Computed values

ReMoS3Se (space group P3m1) (biaxial ε∥ = +1.5%, (0001) plane) was studied in PBE+D3(BJ), where its (0001) out-of-plane strain equals -1.226 %.